Calculated properties

| Compound | Space group | Theory | DOS at the Fermi level [per eV per atom] |
|---|---|---|---|
| AlCo2Hf2 | No. 65 | r2SCAN meta-GGA | 0.49 |
| Mn2DySi2 | No. 139 | r2SCAN meta-GGA | 0.38 |
| Rh6La2B | No. 225 | r2SCAN meta-GGA | 0.81 |
| InPt9Ni2 | No. 123 | r2SCAN meta-GGA | 1.06 |